Calculated properties

formula  case  functional  remark  E_vac − E_CBM [eV]
In2TeSe  2D sheet  HSE06@PBE  doubtful  3.99
tungsten molybdenum telluride W3MoTe8  2D sheet  HSE06@PBE  -  3.18
HfSn2S5Se  2D sheet, -1.5% biaxial strain in its plane  r²SCAN  doubtful  5.49
MoSSe  2D sheet, +1% biaxial strain in its plane  HSE06@PBE  doubtful  4.23
SnBiSbTe4  sheet  r²SCAN  doubtful  4.29
hafnium disulfide  2D sheet  MS2  -  5.12
copper(II) fluoride  2D sheet  HSEsol  -  5.37
GST124  2D sheet, +3% biaxial strain in its plane  MS2  doubtful  5.22
BiSbSe3  sheet, +1% biaxial strain in its plane  HSEsol  -  5.24
In3SbSe6  2D sheet, on the lattice of Bi3SbSe6  DFT-LDA  doubtful  5.49
indium gallium selenide InGaSe3  2D sheet, -2% uniaxial strain in its plane, at right angles to a shortest lattice vector  GGA-PBE  doubtful  5.71
SbGaSe2Te  sheet  WC  doubtful  4.38
BiSbGa2Te6  2D sheet, +1.5% biaxial strain in its plane  HSE06@PBE  doubtful  4.46
Hf3TiSSe7  2D sheet, +4% biaxial strain in its plane  DFT-LDA  -  5.59
ScSbS3  sheet  GGA-PBE  -  4.30
Ge3Si3P4As2  2D sheet, +2% biaxial strain in its plane  HSE06@PBE  doubtful  3.71
WSSe  2D sheet, +0.5% biaxial strain in its plane  GGA-PBEsol  -  3.73
GeNBr  2D sheet, on the lattice of SnNBr  HSE06@PBE  -  6.14
Bi2Se2Te  2D sheet, +0.75% biaxial strain in its plane  PBEsol+D3(BJ)  -  4.74
Hf2SSe3  2D sheet, +6% biaxial strain in its plane  SCAN  -  4.88
tin zinc selenide SnZnSe2  2D sheet  PBEsol+D3(BJ)  doubtful  4.09
indium gallium sulfide InGaS2  2D sheet, on the lattice of InGaSe2  GGA-PBE  -  5.14
HfPtSSe3  2D sheet, +2% biaxial strain in its plane  HSE06@PBE  doubtful  4.66
BiSbTa2O4S4  sheet  LAK  doubtful  3.68